Relaxed structures from a DFT study of O on C's site at the C core of the Lomer edge dislocation in SiC (F-43m)

They can include metastable forms and reference structures, such as a clean host or a free molecule. Learned potentials proposed many of the starting structures, and made any amorphous part.

The defect in the dipole's cell (C279OSi280, charge +2), relaxed in r2SCAN:
560
Lattice="15.3561 -15.482 -1.5404 15.3562 15.482 1.5401 0 0 12.3218" pbc="T T T"
Si 15.309 -13.822 0.001
C 13.898 -12.652 0.001
C 16.959 -12.726 0.001
Si 15.749 -9.397 0.001
Si 18.827 -9.444 0.001
Si 12.741 -9.318 0.001
Si 9.728 -9.189 0.002
C 20.431 -8.353 0.001
C 14.274 -8.266 0.001
C 17.312 -8.305 0.001
C 8.188 -8.193 0.001
C 11.268 -8.212 0.001
Si 6.649 -5.154 0.001
Si 9.727 -5.154 0.002
Si 12.735 -5.069 0.001
Si 15.731 -4.988 0.001
Si 18.819 -4.95 0.001
Si 21.965 -4.883 0.001
Si 25.123 -4.883 0.001
C 8.188 -4.176 0.001
C 5.178 -4.058 0.002
C 11.197 -4.058 0.001
C 14.165 -3.906 0.001
C 17.215 -3.859 0.001
C 20.34 -3.788 0.001
C 26.748 -3.788 0.001
C 23.544 -3.69 0.001
Si 7.038 -1.036 0.001
Si 9.338 -1.037 0.001
Si 4.176 -0.675 0.001
Si 12.198 -0.675 0.002
Si 1.126 -0.583 0.001
Si 15.25 -0.583 0.001
Si 18.351 -0.517 0.002
Si 28.737 -0.517 0.001
Si 21.538 -0.371 0.002
Si 25.55 -0.371 0.002
C 15.061 -14.906 1.541
Si 14.078 -11.565 1.544
Si 17.123 -11.633 1.542
C 18.757 -10.562 1.541
C 15.66 -10.491 1.541
C 12.673 -10.378 1.54
Si 8.188 -7.171 1.543
Si 11.273 -7.181 1.541
Si 14.288 -7.195 1.541
Si 17.325 -7.193 1.541
Si 20.434 -7.206 1.541
Si 23.544 -7.211 1.541
C 6.641 -6.176 1.541
C 9.735 -6.176 1.541
C 12.777 -6.12 1.541
C 15.787 -6.082 1.541
C 18.867 -6.074 1.541
C 21.988 -6.035 1.541
Si 8.188 -3.17 1.542
Si 5.25 -3.013 1.542
Si 11.125 -3.013 1.542
Si 14.04 -2.82 1.542
Si 17.094 -2.759 1.541
Si 20.25 -2.67 1.541
Si 26.838 -2.671 1.541
Si 23.544 -2.544 1.541
C 6.771 -2.047 1.542
C 9.604 -2.047 1.542
C 3.928 -1.758 1.541
C 12.447 -1.758 1.542
C 15.466 -1.67 1.542
C 18.56 -1.609 1.541
C 28.527 -1.609 1.541
C 21.772 -1.472 1.541
C 25.316 -1.473 1.541
Si 6.231 1.435 1.541
Si 10.144 1.435 1.542
Si 3.044 1.597 1.541
Si 13.331 1.597 1.542
Si 16.422 1.66 1.542
Si 19.439 1.755 1.542
Si 27.649 1.754 1.541
Si 22.205 2.023 1.541
Si 24.882 2.023 1.541
C 8.187 2.409 1.542
C 4.774 2.655 1.541
C 11.601 2.655 1.542
C 14.772 2.756 1.542
C 17.833 2.83 1.542
C 20.741 3.055 1.542
C 26.347 3.054 1.541
O 23.544 3.275 1.541
Si 6.622 5.943 1.541
Si 9.753 5.943 1.541
Si 12.904 6.038 1.542
Si 15.983 6.085 1.542
Si 18.99 6.164 1.542
Si 22.004 6.293 1.541
C 8.187 7.11 1.541
C 11.3 7.128 1.542
C 14.419 7.177 1.542
C 17.457 7.216 1.542
C 20.464 7.27 1.542
Si 18.996 10.414 1.542
Si 12.913 10.532 1.542
Si 16 10.494 1.542
C 14.516 11.623 1.542
C 17.567 11.576 1.542
Si 15.319 -13.821 3.083
C 13.916 -12.653 3.082
C 16.966 -12.726 3.082
Si 15.75 -9.397 3.082
Si 18.828 -9.444 3.081
Si 12.743 -9.32 3.083
Si 9.729 -9.204 3.089
C 20.431 -8.353 3.081
C 14.275 -8.266 3.08
C 17.313 -8.305 3.081
C 8.188 -8.202 3.076
C 11.267 -8.217 3.074
Si 6.649 -5.156 3.083
Si 9.727 -5.156 3.083
Si 12.735 -5.07 3.082
Si 15.731 -4.988 3.081
Si 18.819 -4.95 3.081
Si 21.965 -4.883 3.081
Si 25.123 -4.883 3.081
C 8.188 -4.177 3.082
C 5.178 -4.058 3.082
C 11.197 -4.059 3.082
C 14.164 -3.907 3.081
C 17.215 -3.859 3.081
C 20.34 -3.788 3.081
C 26.748 -3.788 3.081
C 23.544 -3.69 3.081
Si 7.038 -1.036 3.082
Si 9.338 -1.037 3.082
Si 4.176 -0.676 3.082
Si 12.199 -0.675 3.082
Si 1.126 -0.583 3.082
Si 15.25 -0.583 3.082
Si 18.351 -0.517 3.081
Si 28.737 -0.518 3.081
Si 21.54 -0.371 3.081
Si 25.549 -0.372 3.081
C 5.893 0.377 3.082
C 10.481 0.377 3.082
C 2.794 0.515 3.082
C 13.581 0.515 3.082
C 16.67 0.576 3.082
C 19.768 0.677 3.081
C 27.32 0.677 3.081
C 22.728 1.099 3.067
C 24.361 1.099 3.067
Si 8.187 3.576 3.082
Si 4.906 3.76 3.081
Si 11.469 3.76 3.082
Si 14.608 3.849 3.082
Si 17.654 3.917 3.085
Si 20.595 4.094 3.094
Si 26.492 4.093 3.093
C 6.595 4.782 3.081
C 9.78 4.782 3.082
C 12.974 4.92 3.082
C 16.071 4.991 3.082
C 19.058 5.105 3.08
C 22.021 5.244 3.058
C 25.067 5.244 3.058
Si 11.297 8.276 3.082
Si 14.406 8.289 3.082
Si 17.443 8.288 3.082
Si 20.458 8.301 3.081
C 9.743 9.447 3.082
C 12.865 9.407 3.082
C 15.944 9.4 3.082
C 18.955 9.362 3.081
Si 14.638 12.723 3.082
Si 17.691 12.662 3.082
C 16.265 13.812 3.082
Si 23.544 4.34 3.179
C 15.066 -14.906 4.622
Si 14.081 -11.564 4.623
Si 17.126 -11.632 4.622
C 18.759 -10.561 4.622
C 15.665 -10.49 4.622
C 12.679 -10.375 4.622
Si 8.188 -7.18 4.623
Si 11.272 -7.187 4.621
Si 14.289 -7.195 4.622
Si 17.326 -7.193 4.622
Si 20.434 -7.206 4.622
Si 23.544 -7.21 4.622
C 6.641 -6.18 4.62
C 9.734 -6.18 4.62
C 12.776 -6.123 4.62
C 15.787 -6.082 4.621
C 18.867 -6.074 4.621
C 21.988 -6.034 4.621
Si 8.188 -3.172 4.623
Si 5.251 -3.014 4.622
Si 11.125 -3.014 4.622
Si 14.04 -2.821 4.622
Si 17.094 -2.759 4.621
Si 20.251 -2.667 4.62
Si 26.837 -2.668 4.62
Si 23.544 -2.541 4.621
C 6.772 -2.048 4.622
C 9.604 -2.048 4.622
C 3.929 -1.758 4.622
C 12.446 -1.758 4.622
C 15.465 -1.67 4.622
C 18.56 -1.609 4.621
C 28.528 -1.609 4.621
C 21.774 -1.47 4.619
C 25.314 -1.47 4.619
Si 6.233 1.435 4.622
Si 10.142 1.435 4.622
Si 3.049 1.597 4.622
Si 13.326 1.598 4.622
Si 16.413 1.661 4.623
Si 19.428 1.756 4.628
Si 27.66 1.756 4.627
Si 22.24 2.082 4.636
Si 24.848 2.081 4.636
C 8.187 2.408 4.622
C 4.777 2.655 4.622
C 11.598 2.655 4.622
C 14.765 2.756 4.622
C 17.816 2.829 4.623
C 20.699 3.047 4.625
C 26.389 3.047 4.625
C 23.544 3.308 4.621
Si 6.622 5.943 4.622
Si 9.753 5.943 4.622
Si 12.903 6.038 4.622
Si 15.982 6.085 4.623
Si 18.989 6.162 4.623
Si 22.003 6.278 4.629
C 8.188 7.11 4.622
C 11.3 7.129 4.622
C 14.419 7.177 4.622
C 17.456 7.216 4.621
C 20.465 7.265 4.614
Si 18.997 10.412 4.622
Si 12.913 10.532 4.622
Si 16 10.494 4.622
C 14.516 11.623 4.622
C 17.567 11.575 4.622
Si 15.319 -13.821 6.162
C 13.917 -12.653 6.162
C 16.968 -12.725 6.162
Si 15.751 -9.396 6.162
Si 18.829 -9.443 6.162
Si 12.744 -9.317 6.162
Si 9.732 -9.204 6.162
C 20.432 -8.353 6.162
C 14.278 -8.265 6.162
C 17.314 -8.304 6.162
C 8.188 -8.201 6.162
C 11.271 -8.212 6.162
Si 6.649 -5.16 6.162
Si 9.726 -5.16 6.162
Si 12.733 -5.073 6.162
Si 15.731 -4.989 6.162
Si 18.819 -4.948 6.161
Si 21.965 -4.881 6.161
Si 25.122 -4.882 6.161
C 8.188 -4.179 6.162
C 5.179 -4.061 6.162
C 11.196 -4.061 6.162
C 14.163 -3.909 6.162
C 17.215 -3.859 6.162
C 20.34 -3.786 6.16
C 26.747 -3.787 6.161
C 23.544 -3.689 6.161
Si 7.038 -1.037 6.162
Si 9.338 -1.038 6.162
Si 4.178 -0.676 6.162
Si 12.197 -0.676 6.162
Si 1.128 -0.583 6.162
Si 15.247 -0.583 6.162
Si 18.349 -0.517 6.163
Si 28.739 -0.517 6.163
Si 21.543 -0.369 6.164
Si 25.545 -0.369 6.164
C 5.895 0.377 6.162
C 10.48 0.377 6.162
C 2.797 0.515 6.162
C 13.578 0.515 6.162
C 16.665 0.576 6.162
C 19.761 0.674 6.163
C 27.327 0.673 6.162
C 22.725 1.067 6.159
C 24.362 1.066 6.159
Si 8.187 3.576 6.162
Si 4.907 3.761 6.162
Si 11.467 3.76 6.162
Si 14.605 3.85 6.163
Si 17.651 3.918 6.164
Si 20.599 4.101 6.168
Si 26.488 4.101 6.168
Si 23.544 4.292 6.176
C 6.596 4.782 6.162
C 9.779 4.782 6.162
C 12.972 4.921 6.162
C 16.067 4.992 6.162
C 19.052 5.107 6.162
C 22.013 5.263 6.16
C 25.074 5.262 6.16
Si 11.297 8.276 6.162
Si 14.406 8.289 6.162
Si 17.442 8.287 6.162
Si 20.459 8.295 6.161
C 9.743 9.448 6.162
C 12.864 9.408 6.162
C 15.944 9.4 6.162
C 18.956 9.36 6.16
Si 14.638 12.723 6.162
Si 17.692 12.661 6.162
C 16.266 13.812 6.162
C 15.066 -14.906 7.702
Si 14.081 -11.564 7.701
Si 17.126 -11.632 7.702
C 18.759 -10.561 7.702
C 15.665 -10.49 7.702
C 12.679 -10.375 7.702
Si 8.188 -7.18 7.701
Si 11.272 -7.187 7.703
Si 14.289 -7.195 7.703
Si 17.326 -7.192 7.702
Si 20.435 -7.205 7.702
Si 23.544 -7.209 7.702
C 6.641 -6.18 7.704
C 9.734 -6.18 7.704
C 12.776 -6.123 7.705
C 15.787 -6.082 7.703
C 18.868 -6.072 7.702
C 21.988 -6.033 7.702
Si 8.188 -3.172 7.702
Si 5.251 -3.014 7.702
Si 11.125 -3.014 7.702
Si 14.039 -2.821 7.702
Si 17.093 -2.759 7.702
Si 20.251 -2.668 7.702
Si 26.836 -2.668 7.702
Si 23.544 -2.54 7.702
C 6.772 -2.048 7.702
C 9.604 -2.049 7.702
C 3.929 -1.758 7.702
C 12.446 -1.758 7.702
C 15.464 -1.671 7.702
C 18.558 -1.61 7.702
C 28.529 -1.611 7.702
C 21.77 -1.477 7.702
C 25.318 -1.477 7.702
Si 6.234 1.436 7.702
Si 10.141 1.435 7.702
Si 3.05 1.598 7.702
Si 13.325 1.598 7.702
Si 16.412 1.661 7.702
Si 19.43 1.757 7.702
Si 27.658 1.757 7.702
Si 22.249 2.082 7.702
Si 24.839 2.082 7.702
C 8.187 2.408 7.702
C 4.778 2.655 7.702
C 11.597 2.655 7.702
C 14.763 2.757 7.703
C 17.814 2.829 7.702
C 20.7 3.046 7.702
C 26.388 3.045 7.702
C 23.544 3.313 7.702
Si 6.622 5.944 7.702
Si 9.753 5.944 7.702
Si 12.902 6.039 7.703
Si 15.98 6.086 7.703
Si 18.988 6.165 7.702
Si 22 6.278 7.702
C 8.188 7.111 7.702
C 11.299 7.129 7.703
C 14.417 7.178 7.703
C 17.454 7.218 7.703
C 20.461 7.271 7.702
Si 18.998 10.409 7.702
Si 12.912 10.533 7.702
Si 16 10.493 7.702
C 14.516 11.623 7.702
C 17.568 11.573 7.702
Si 15.319 -13.821 9.241
C 13.916 -12.653 9.242
C 16.967 -12.726 9.242
Si 15.75 -9.397 9.242
Si 18.828 -9.443 9.242
Si 12.743 -9.32 9.241
Si 9.729 -9.205 9.235
C 20.431 -8.353 9.242
C 14.275 -8.266 9.244
C 17.313 -8.304 9.243
C 8.188 -8.202 9.248
Si 6.649 -5.156 9.242
Si 9.727 -5.156 9.242
Si 12.735 -5.07 9.243
Si 15.731 -4.988 9.243
Si 18.819 -4.948 9.243
Si 21.965 -4.881 9.243
Si 25.122 -4.882 9.243
C 8.188 -4.177 9.243
C 5.178 -4.058 9.243
C 11.197 -4.059 9.243
C 14.164 -3.907 9.243
C 17.215 -3.859 9.243
C 20.34 -3.786 9.244
C 26.747 -3.787 9.244
C 23.544 -3.688 9.243
Si 7.038 -1.037 9.242
Si 9.338 -1.038 9.242
Si 4.178 -0.676 9.242
Si 12.197 -0.676 9.242
Si 1.128 -0.583 9.242
Si 15.247 -0.583 9.242
Si 18.349 -0.517 9.242
Si 28.739 -0.517 9.242
Si 21.543 -0.369 9.24
Si 25.545 -0.369 9.24
C 5.895 0.377 9.242
C 10.48 0.377 9.242
C 2.797 0.515 9.242
C 13.578 0.515 9.242
C 16.665 0.576 9.243
C 19.761 0.673 9.242
C 27.327 0.673 9.242
C 22.725 1.067 9.245
C 24.362 1.066 9.245
Si 8.187 3.576 9.243
Si 4.908 3.761 9.242
Si 11.467 3.76 9.243
Si 14.605 3.85 9.242
Si 17.651 3.918 9.241
Si 20.599 4.101 9.237
Si 26.488 4.101 9.237
Si 23.544 4.292 9.229
C 6.596 4.782 9.243
C 9.779 4.782 9.243
C 12.972 4.921 9.243
C 16.067 4.992 9.243
C 19.052 5.107 9.242
C 22.013 5.263 9.244
C 25.074 5.262 9.244
Si 11.296 8.277 9.243
Si 14.405 8.29 9.243
Si 17.442 8.287 9.243
Si 20.46 8.295 9.243
C 9.743 9.449 9.243
C 12.864 9.409 9.243
C 15.944 9.4 9.243
C 18.956 9.36 9.245
Si 14.638 12.723 9.243
Si 17.692 12.661 9.242
C 16.267 13.811 9.242
C 11.267 -8.217 9.251
C 15.062 -14.905 10.783
Si 14.078 -11.565 10.78
Si 17.123 -11.633 10.782
C 18.757 -10.562 10.783
C 15.661 -10.491 10.783
C 12.673 -10.378 10.784
Si 8.188 -7.171 10.782
Si 11.273 -7.181 10.784
Si 14.289 -7.195 10.783
Si 17.325 -7.193 10.783
Si 20.434 -7.206 10.783
Si 23.544 -7.21 10.783
C 6.641 -6.176 10.783
C 9.735 -6.176 10.783
C 12.777 -6.12 10.784
C 15.787 -6.082 10.783
C 18.867 -6.074 10.783
C 21.988 -6.035 10.783
Si 8.188 -3.17 10.783
Si 5.25 -3.013 10.783
Si 11.125 -3.013 10.783
Si 14.04 -2.82 10.783
Si 17.094 -2.759 10.783
Si 20.251 -2.667 10.784
Si 26.837 -2.667 10.784
Si 23.544 -2.54 10.784
C 6.771 -2.047 10.783
C 9.604 -2.048 10.783
C 3.929 -1.758 10.783
C 12.447 -1.757 10.783
C 15.466 -1.669 10.783
C 18.56 -1.608 10.784
C 28.527 -1.609 10.784
C 21.774 -1.47 10.785
C 25.314 -1.47 10.785
Si 6.233 1.435 10.783
Si 10.142 1.435 10.783
Si 3.049 1.597 10.782
Si 13.326 1.598 10.783
Si 16.413 1.661 10.782
Si 19.427 1.756 10.777
Si 27.66 1.756 10.777
Si 22.24 2.081 10.768
Si 24.848 2.081 10.768
C 8.187 2.408 10.783
C 4.777 2.655 10.783
C 11.597 2.655 10.783
C 14.765 2.756 10.783
C 17.815 2.829 10.782
C 20.698 3.047 10.78
C 26.389 3.046 10.78
C 23.543 3.307 10.783
Si 6.622 5.944 10.783
Si 9.753 5.944 10.783
Si 12.903 6.038 10.783
Si 15.981 6.085 10.782
Si 18.988 6.162 10.781
Si 22.003 6.278 10.775
C 8.188 7.111 10.783
C 11.3 7.129 10.783
C 14.418 7.177 10.783
C 17.456 7.216 10.784
C 20.465 7.265 10.791
Si 18.997 10.412 10.783
Si 12.912 10.533 10.784
Si 16 10.494 10.783
C 14.516 11.623 10.783
C 17.567 11.575 10.783
Si 23.544 4.338 12.226
C 5.894 0.377 12.323
C 10.481 0.377 12.323
C 2.794 0.515 12.323
C 13.581 0.515 12.323
C 16.67 0.577 12.323
C 19.767 0.677 12.324
C 27.32 0.677 12.324
C 22.727 1.098 12.336
C 24.36 1.098 12.337
Si 8.187 3.576 12.323
Si 4.906 3.76 12.323
Si 11.469 3.76 12.323
Si 14.608 3.849 12.323
Si 17.654 3.917 12.32
Si 20.595 4.094 12.311
Si 26.493 4.093 12.311
C 6.595 4.782 12.323
C 9.78 4.782 12.323
C 12.974 4.92 12.323
C 16.071 4.991 12.324
C 19.058 5.105 12.324
C 22.022 5.244 12.346
C 25.067 5.243 12.347
Si 11.297 8.276 12.323
Si 14.406 8.289 12.323
Si 17.443 8.288 12.323
Si 20.458 8.301 12.324
C 9.743 9.447 12.323
C 12.864 9.408 12.323
C 15.944 9.4 12.324
C 18.955 9.362 12.324
Si 14.638 12.723 12.323
Si 17.691 12.662 12.323
C 16.266 13.813 12.323
